crystal & system & functional & remark & result \\
\hline
vacant O site near the boundary between non-crystalline ZrO₂ and non-crystalline SiO₂ & a-ZrO₂ side, 5.6 Å from interface 1, site with 3 Zr nearest neighbors & HISS & one site in one model; a lower structure may be missing; the same calculation in HSE06 missed its lab check & transition level above valence band of amorphous ZrO2 (+2/+1) 4.59 eV \\
vacant O site near the boundary between non-crystalline ZrO₂ and non-crystalline Al₂O₃ & site in the amorphous Al₂O₃ film, 0.1 Å off interface 1, bonds to 1 aluminum and 2 zirconium & TASK & one site in one model; the glass itself may hold the carrier; the same calculation in HSE06 missed its lab check & transition level above valence band of amorphous ZrO2 (-1/-2) 4.60 eV \\